Calculated properties

According to DFT-r2SCAN, the Mn_Cu–F_Cu defect pair in cubic copper (Cu) (Fm-3m) (108 atoms in the defect-free supercell) (remark: this method missed its lab check on indium's pairs in Cu and Ag) has a binding energy (most stable structure identified, positive for attraction and negative for repulsion) of 0.316 eV.
According to DFT-r2SCAN, the C-N interstitial pair in cubic molybdenum (Mo) (Im-3m) (3.66 Å pair in a 108-site cell, first shells of 6 Mo for C and 6 Mo for N, 1 host atom common to both) (remark: not checked against measurements; the interaction reaches far, so further shells and periodic images may matter) has a binding energy (positive for attraction) of 0.374 eV.